Calculated properties

gaseous FeBr2(CO), name: dibromo(carbonyl)iron; binary-encounter-Bethe (BEB) theory on G0W0 levels//ωB97X-D3(BJ) (remark: not checked against measurements); Maxwellian electron-impact ionization rate coefficient at T_e = 2 eV 4.5e-16 m³/s; Maxwellian electron-impact ionization rate coefficient at T_e = 3 eV 3.6e-15 m³/s; Maxwellian electron-impact ionization rate coefficient at T_e = 5 eV 2.2e-14 m³/s; Maxwellian electron-impact ionization rate coefficient at T_e = 10 eV 1.1e-13 m³/s
gaseous SnOBr2, name: dibromooxotin; binary-encounter-Bethe (BEB) theory on G0W0 levels//ωB97X-D3(BJ) (remark: not checked against measurements); Maxwellian electron-impact ionization rate coefficient at T_e = 2 eV 3.4e-16 m³/s; Maxwellian electron-impact ionization rate coefficient at T_e = 3 eV 3.1e-15 m³/s; Maxwellian electron-impact ionization rate coefficient at T_e = 5 eV 2e-14 m³/s; Maxwellian electron-impact ionization rate coefficient at T_e = 10 eV 1e-13 m³/s
gaseous TiCl3(OSiH3), name: trichloro(siloxo)titanium; binary-encounter-Bethe (BEB) theory on G0W0 levels//ωB97X-D3(BJ) (remark: not checked against measurements); Maxwellian electron-impact ionization rate coefficient at T_e = 2 eV 2.9e-16 m³/s; Maxwellian electron-impact ionization rate coefficient at T_e = 3 eV 3e-15 m³/s; Maxwellian electron-impact ionization rate coefficient at T_e = 5 eV 2.3e-14 m³/s; Maxwellian electron-impact ionization rate coefficient at T_e = 10 eV 1.3e-13 m³/s
gaseous OsF4, name: osmium tetrafluoride; binary-encounter-Bethe (BEB) theory on G0W0 levels//ωB97X-D3(BJ) (remark: not checked against measurements; a ground state's spin is unsure); Maxwellian electron-impact ionization rate coefficient at T_e = 2 eV 4.3e-17 m³/s; Maxwellian electron-impact ionization rate coefficient at T_e = 3 eV 6e-16 m³/s; Maxwellian electron-impact ionization rate coefficient at T_e = 5 eV 6e-15 m³/s; Maxwellian electron-impact ionization rate coefficient at T_e = 10 eV 4.4e-14 m³/s
gaseous CoF(CO), name: carbonylfluorocobalt; binary-encounter-Bethe (BEB) theory on G0W0 levels//ωB97X-D3(BJ) (remark: not checked against measurements); Maxwellian electron-impact ionization rate coefficient at T_e = 2 eV 1.5e-16 m³/s; Maxwellian electron-impact ionization rate coefficient at T_e = 3 eV 1.2e-15 m³/s; Maxwellian electron-impact ionization rate coefficient at T_e = 5 eV 8.2e-15 m³/s; Maxwellian electron-impact ionization rate coefficient at T_e = 10 eV 4.6e-14 m³/s
gaseous Hf(tBu)Cl3, name: (tert-butyl)trichlorohafnium; binary-encounter-Bethe (BEB) theory on G0W0 levels//ωB97X-D3(BJ) (remark: not checked against measurements); Maxwellian electron-impact ionization rate coefficient at T_e = 2 eV 5.1e-16 m³/s; Maxwellian electron-impact ionization rate coefficient at T_e = 3 eV 4.7e-15 m³/s; Maxwellian electron-impact ionization rate coefficient at T_e = 5 eV 3.4e-14 m³/s; Maxwellian electron-impact ionization rate coefficient at T_e = 10 eV 1.8e-13 m³/s
gaseous TaO2F, name: fluorodioxotantalum; binary-encounter-Bethe (BEB) theory on G0W0 levels//ωB97X-D3(BJ) (remark: not checked against measurements); Maxwellian electron-impact ionization rate coefficient at T_e = 2 eV 1.2e-16 m³/s; Maxwellian electron-impact ionization rate coefficient at T_e = 3 eV 1.3e-15 m³/s; Maxwellian electron-impact ionization rate coefficient at T_e = 5 eV 9.4e-15 m³/s; Maxwellian electron-impact ionization rate coefficient at T_e = 10 eV 5.4e-14 m³/s
gaseous IrCp(CO)(PH3), name: carbonyl(cyclopentadienyl)(phosphine)iridium; binary-encounter-Bethe (BEB) theory on G0W0 levels//ωB97X-D3(BJ) (remark: not checked against measurements); Maxwellian electron-impact ionization rate coefficient at T_e = 2 eV 2e-15 m³/s; Maxwellian electron-impact ionization rate coefficient at T_e = 3 eV 1.1e-14 m³/s; Maxwellian electron-impact ionization rate coefficient at T_e = 5 eV 5.2e-14 m³/s; Maxwellian electron-impact ionization rate coefficient at T_e = 10 eV 2.2e-13 m³/s
gaseous LaEt2(OH), name: diethyl(hydroxo)lanthanum; binary-encounter-Bethe (BEB) theory on Hartree-Fock orbitals with an ωB97M-V threshold (remark: not checked against measurements); Maxwellian electron-impact ionization rate coefficient at T_e = 2 eV 1.4e-15 m³/s; Maxwellian electron-impact ionization rate coefficient at T_e = 3 eV 7.3e-15 m³/s; Maxwellian electron-impact ionization rate coefficient at T_e = 5 eV 3.5e-14 m³/s; Maxwellian electron-impact ionization rate coefficient at T_e = 10 eV 1.5e-13 m³/s
gaseous TaCl5(thf), name: pentachloro(tetrahydrofuran)tantalum; binary-encounter-Bethe (BEB) theory on G0W0 levels//ωB97X-D3(BJ) (remark: not checked against measurements); Maxwellian electron-impact ionization rate coefficient at T_e = 2 eV 6.6e-16 m³/s; Maxwellian electron-impact ionization rate coefficient at T_e = 3 eV 6.3e-15 m³/s; Maxwellian electron-impact ionization rate coefficient at T_e = 5 eV 4.4e-14 m³/s; Maxwellian electron-impact ionization rate coefficient at T_e = 10 eV 2.4e-13 m³/s
gaseous FeBr2(CO)2, name: dibromodicarbonyliron; binary-encounter-Bethe (BEB) theory on G0W0 levels//ωB97X-D3(BJ) (remark: not checked against measurements); Maxwellian electron-impact ionization rate coefficient at T_e = 2 eV 5.6e-16 m³/s; Maxwellian electron-impact ionization rate coefficient at T_e = 3 eV 4.3e-15 m³/s; Maxwellian electron-impact ionization rate coefficient at T_e = 5 eV 2.6e-14 m³/s; Maxwellian electron-impact ionization rate coefficient at T_e = 10 eV 1.2e-13 m³/s
gaseous Pt(MeCp)Me, name: methyl(methylcyclopentadienyl)platinum; binary-encounter-Bethe (BEB) theory on G0W0 levels//ωB97X-D3(BJ) (remark: not checked against measurements; a ground state's spin is unsure); Maxwellian electron-impact ionization rate coefficient at T_e = 2 eV 1.6e-15 m³/s; Maxwellian electron-impact ionization rate coefficient at T_e = 3 eV 9.4e-15 m³/s; Maxwellian electron-impact ionization rate coefficient at T_e = 5 eV 4.8e-14 m³/s; Maxwellian electron-impact ionization rate coefficient at T_e = 10 eV 2.1e-13 m³/s
gaseous Ni(C2H4)(CO)3, name: tricarbonyl(ethylene)nickel; binary-encounter-Bethe (BEB) theory on G0W0 levels//ωB97X-D3(BJ) (remark: not checked against measurements); Maxwellian electron-impact ionization rate coefficient at T_e = 2 eV 5.5e-16 m³/s; Maxwellian electron-impact ionization rate coefficient at T_e = 3 eV 3.5e-15 m³/s; Maxwellian electron-impact ionization rate coefficient at T_e = 5 eV 2.1e-14 m³/s; Maxwellian electron-impact ionization rate coefficient at T_e = 10 eV 1.1e-13 m³/s
gaseous W(NH3), name: amminetungsten; binary-encounter-Bethe (BEB) theory on G0W0 levels//ωB97X-D3(BJ) (remark: not checked against measurements); Maxwellian electron-impact ionization rate coefficient at T_e = 2 eV 4.9e-15 m³/s; Maxwellian electron-impact ionization rate coefficient at T_e = 3 eV 1.8e-14 m³/s; Maxwellian electron-impact ionization rate coefficient at T_e = 5 eV 5.7e-14 m³/s; Maxwellian electron-impact ionization rate coefficient at T_e = 10 eV 1.6e-13 m³/s
gaseous In(allyl), name: (allyl)indium; binary-encounter-Bethe (BEB) theory on G0W0 levels//ωB97X-D3(BJ) (remark: not checked against measurements; a structure keeps a stray imaginary mode); Maxwellian electron-impact ionization rate coefficient at T_e = 2 eV 1.1e-15 m³/s; Maxwellian electron-impact ionization rate coefficient at T_e = 3 eV 5.7e-15 m³/s; Maxwellian electron-impact ionization rate coefficient at T_e = 5 eV 2.7e-14 m³/s; Maxwellian electron-impact ionization rate coefficient at T_e = 10 eV 1.1e-13 m³/s
gaseous ZnO, name: zinc monoxide; binary-encounter-Bethe (BEB) theory on G0W0 levels//ωB97X-D3(BJ) (remark: not checked against measurements; spin-contaminated); Maxwellian electron-impact ionization rate coefficient at T_e = 2 eV 1.8e-16 m³/s; Maxwellian electron-impact ionization rate coefficient at T_e = 3 eV 1.3e-15 m³/s; Maxwellian electron-impact ionization rate coefficient at T_e = 5 eV 7.2e-15 m³/s; Maxwellian electron-impact ionization rate coefficient at T_e = 10 eV 3.4e-14 m³/s
gaseous SnH3(NH2), name: amidotrihydridotin; binary-encounter-Bethe (BEB) theory on G0W0 levels//ωB97X-D3(BJ) (remark: not checked against measurements); Maxwellian electron-impact ionization rate coefficient at T_e = 2 eV 2.3e-16 m³/s; Maxwellian electron-impact ionization rate coefficient at T_e = 3 eV 2e-15 m³/s; Maxwellian electron-impact ionization rate coefficient at T_e = 5 eV 1.3e-14 m³/s; Maxwellian electron-impact ionization rate coefficient at T_e = 10 eV 6.3e-14 m³/s
gaseous Zr(NCO)(OMe)3, name: (isocyanato)trimethoxozirconium; binary-encounter-Bethe (BEB) theory on G0W0 levels//ωB97X-D3(BJ) (remark: not checked against measurements); Maxwellian electron-impact ionization rate coefficient at T_e = 2 eV 4.3e-16 m³/s; Maxwellian electron-impact ionization rate coefficient at T_e = 3 eV 3.8e-15 m³/s; Maxwellian electron-impact ionization rate coefficient at T_e = 5 eV 2.7e-14 m³/s; Maxwellian electron-impact ionization rate coefficient at T_e = 10 eV 1.5e-13 m³/s
gaseous PO2F, name: fluorodioxophosphorus; binary-encounter-Bethe (BEB) theory on Hartree-Fock orbitals with an ωB97M-V threshold (remark: not checked against measurements); Maxwellian electron-impact ionization rate coefficient at T_e = 2 eV 1.9e-17 m³/s; Maxwellian electron-impact ionization rate coefficient at T_e = 3 eV 2.8e-16 m³/s; Maxwellian electron-impact ionization rate coefficient at T_e = 5 eV 3.1e-15 m³/s
gaseous SbHCl, name: chlorohydridoantimony; binary-encounter-Bethe (BEB) theory on G0W0 levels//ωB97X-D3(BJ) (remark: not checked against measurements); Maxwellian electron-impact ionization rate coefficient at T_e = 2 eV 4.2e-16 m³/s; Maxwellian electron-impact ionization rate coefficient at T_e = 3 eV 3e-15 m³/s; Maxwellian electron-impact ionization rate coefficient at T_e = 5 eV 1.7e-14 m³/s; Maxwellian electron-impact ionization rate coefficient at T_e = 10 eV 7.6e-14 m³/s
gaseous Co(SiH3)(CO)2, name: dicarbonyl(silyl)cobalt; binary-encounter-Bethe (BEB) theory on G0W0 levels//ωB97X-D3(BJ) (remark: not checked against measurements; a ground state's spin is unsure); Maxwellian electron-impact ionization rate coefficient at T_e = 2 eV 6e-16 m³/s; Maxwellian electron-impact ionization rate coefficient at T_e = 3 eV 3.9e-15 m³/s; Maxwellian electron-impact ionization rate coefficient at T_e = 5 eV 2.1e-14 m³/s; Maxwellian electron-impact ionization rate coefficient at T_e = 10 eV 1e-13 m³/s
gaseous SnMe3(NSi2H6), name: (disilylamido)trimethyltin; binary-encounter-Bethe (BEB) theory on G0W0 levels//ωB97X-D3(BJ) (remark: not checked against measurements); Maxwellian electron-impact ionization rate coefficient at T_e = 2 eV 6e-16 m³/s; Maxwellian electron-impact ionization rate coefficient at T_e = 3 eV 5.2e-15 m³/s; Maxwellian electron-impact ionization rate coefficient at T_e = 5 eV 3.5e-14 m³/s; Maxwellian electron-impact ionization rate coefficient at T_e = 10 eV 1.8e-13 m³/s
gaseous PhOMe, name: anisole; binary-encounter-Bethe (BEB) theory on G0W0 levels//ωB97X-D3(BJ) (remark: not checked against measurements); Maxwellian electron-impact ionization rate coefficient at T_e = 2 eV 6.2e-16 m³/s; Maxwellian electron-impact ionization rate coefficient at T_e = 3 eV 4.3e-15 m³/s; Maxwellian electron-impact ionization rate coefficient at T_e = 5 eV 2.6e-14 m³/s; Maxwellian electron-impact ionization rate coefficient at T_e = 10 eV 1.3e-13 m³/s
gaseous La(SH)3, name: tris(sulfanyl)lanthanum; binary-encounter-Bethe (BEB) theory on G0W0 levels//ωB97X-D3(BJ) (remark: not checked against measurements); Maxwellian electron-impact ionization rate coefficient at T_e = 2 eV 1e-15 m³/s; Maxwellian electron-impact ionization rate coefficient at T_e = 3 eV 7.3e-15 m³/s; Maxwellian electron-impact ionization rate coefficient at T_e = 5 eV 4e-14 m³/s; Maxwellian electron-impact ionization rate coefficient at T_e = 10 eV 1.7e-13 m³/s
gaseous SF5Br, name: bromopentafluorosulfur; binary-encounter-Bethe (BEB) theory on G0W0 levels//ωB97X-D3(BJ) (remark: not checked against measurements); Maxwellian electron-impact ionization rate coefficient at T_e = 2 eV 9.4e-17 m³/s; Maxwellian electron-impact ionization rate coefficient at T_e = 3 eV 1e-15 m³/s; Maxwellian electron-impact ionization rate coefficient at T_e = 5 eV 8.8e-15 m³/s; Maxwellian electron-impact ionization rate coefficient at T_e = 10 eV 5.8e-14 m³/s
gaseous V(vinyl)Cl3, name: trichloro(vinyl)vanadium; binary-encounter-Bethe (BEB) theory on G0W0 levels//ωB97X-D3(BJ) (remark: not checked against measurements); Maxwellian electron-impact ionization rate coefficient at T_e = 2 eV 3.6e-16 m³/s; Maxwellian electron-impact ionization rate coefficient at T_e = 3 eV 3.4e-15 m³/s; Maxwellian electron-impact ionization rate coefficient at T_e = 5 eV 2.4e-14 m³/s; Maxwellian electron-impact ionization rate coefficient at T_e = 10 eV 1.3e-13 m³/s
gaseous Cr(CO)5(NH3), name: amminepentacarbonylchromium; binary-encounter-Bethe (BEB) theory on Hartree-Fock orbitals with an ωB97M-V threshold (remark: not checked against measurements; its ionization threshold is unsure); Maxwellian electron-impact ionization rate coefficient at T_e = 2 eV 8.5e-16 m³/s; Maxwellian electron-impact ionization rate coefficient at T_e = 3 eV 4.4e-15 m³/s; Maxwellian electron-impact ionization rate coefficient at T_e = 5 eV 2.2e-14 m³/s; Maxwellian electron-impact ionization rate coefficient at T_e = 10 eV 1.1e-13 m³/s
gaseous Hf(vinyl)(NMe2)3, name: tris(dimethylamido)(vinyl)hafnium; binary-encounter-Bethe (BEB) theory on G0W0 levels//ωB97X-D3(BJ) (remark: not checked against measurements); Maxwellian electron-impact ionization rate coefficient at T_e = 2 eV 1.6e-15 m³/s; Maxwellian electron-impact ionization rate coefficient at T_e = 3 eV 1e-14 m³/s; Maxwellian electron-impact ionization rate coefficient at T_e = 5 eV 5.8e-14 m³/s; Maxwellian electron-impact ionization rate coefficient at T_e = 10 eV 2.8e-13 m³/s
gaseous CuCp(C2H4), name: (cyclopentadienyl)(ethylene)copper; binary-encounter-Bethe (BEB) theory on G0W0 levels//ωB97X-D3(BJ) (remark: not checked against measurements); Maxwellian electron-impact ionization rate coefficient at T_e = 2 eV 1e-15 m³/s; Maxwellian electron-impact ionization rate coefficient at T_e = 3 eV 5.9e-15 m³/s; Maxwellian electron-impact ionization rate coefficient at T_e = 5 eV 3.2e-14 m³/s; Maxwellian electron-impact ionization rate coefficient at T_e = 10 eV 1.5e-13 m³/s
gaseous Ni(MeCp), name: (methylcyclopentadienyl)nickel; binary-encounter-Bethe (BEB) theory on Hartree-Fock orbitals with an ωB97M-V threshold (remark: not checked against measurements); Maxwellian electron-impact ionization rate coefficient at T_e = 2 eV 1.2e-15 m³/s; Maxwellian electron-impact ionization rate coefficient at T_e = 3 eV 6e-15 m³/s
gaseous AsCl2, name: arsenic dichloride; binary-encounter-Bethe (BEB) theory on G0W0 levels//ωB97X-D3(BJ) (remark: not checked against measurements); Maxwellian electron-impact ionization rate coefficient at T_e = 2 eV 3.2e-16 m³/s; Maxwellian electron-impact ionization rate coefficient at T_e = 3 eV 2.6e-15 m³/s; Maxwellian electron-impact ionization rate coefficient at T_e = 5 eV 1.7e-14 m³/s; Maxwellian electron-impact ionization rate coefficient at T_e = 10 eV 8.3e-14 m³/s
gaseous Zr(NCO)4, name: tetrakis(isocyanato)zirconium; binary-encounter-Bethe (BEB) theory on G0W0 levels//ωB97X-D3(BJ) (remark: not checked against measurements); Maxwellian electron-impact ionization rate coefficient at T_e = 2 eV 2.5e-16 m³/s; Maxwellian electron-impact ionization rate coefficient at T_e = 3 eV 2.6e-15 m³/s; Maxwellian electron-impact ionization rate coefficient at T_e = 5 eV 2e-14 m³/s; Maxwellian electron-impact ionization rate coefficient at T_e = 10 eV 1.2e-13 m³/s